* Ag4SnSiS6 (space group Cm): DFT (PBEsol) energy of formation -0.30 eV per atom
* NbPd2Al (space group P6_3/mmc): DFT (PBEsol) energy of formation -0.49 eV per atom